Formula  Symmetry  Method  Si₂S₃O–Si₂Se₃O mixing energy (C2 endmembers as reference) [meV per atom]
Si₂Se₂SO  No. 5  MACE-MPA-0+D3(BJ) (machine-learned potential)  3.409